Simulation summary

formula, case, functional, remark, activation energy of the reverse reaction starting from the adsorbed products [eV]
α-quartz SiO2(0001) surface with 9.7 F atoms/nm², "etch step (*O)2SiF2 + HF(g) + NH3(g) → (*O)SiF3 + *OH + NH3(g) (HF breaking the Si-O back bond, with NH3 as the proton's relay), 1.44 nm² surface cell", HSE06-D3(BJ)//r2SCAN+rVV10 with a CCSD(T) cluster correction, r2SCAN+rVV10 missed its lab check on barriers; a barrierless path may exist; a higher saddle may lie on the way; the saddle covers only a later part of the step; the saddle covers only part of the step, 0.18